Computed values

harmonic transition-state theory on rev-vdW-DF2 predicts that the reaction Ru(acac)2(CO)2* → Ru(acac)2(CO)* + CO* on Ru(0001) precovered with 1.3 acac per nm² (1.59 nm² cell, acac: acetylacetonate) (remark: this method missed its lab check on clean surfaces' barriers; may be too fast, as any rise to the separated fragments isn't counted) has a log10 of the forward rate constant in s⁻¹ at 200 °C of 8.0, a log10 of the forward rate constant in s⁻¹ at 300 °C of 8.9 and a log10 of the forward rate constant in s⁻¹ at 400 °C of 9.5.